DFT results

[SnF$_3$(OH)$_3$]2- in aqueous media, S = 0 state in an octahedral environment by B3LYP-D4/C-PCM with no outer waters -> minimum bond length r$_{min}$(Sn–F) 2.049 angstrom, maximum Sn–F bond length 2.057 angstrom, minimum tin–oxygen bond length to an OH ligand 2.048 angstrom, longest Sn–OH bond length 2.057 angstrom